DFT results

NiFe$_2$O$_4$ (diiron nickel tetraoxide) [Imma, no. 74] | r2SCAN+U | cell volume per atom 10.5 Å³/atom
DyFe4Si2 [Pnnm] | DFT (r2SCAN) | cell volume per atom 14.2 Å³/atom